With HSE06, we obtain for K2TlGaSe6 (Cm) (remark: doubtful: the cell and its end members may not have kept one structure) an excess enthalpy over a mechanical mixture of Cmc21 KTlSe3 and Cmc21 KGaSe3 of 72.29 meV per atom.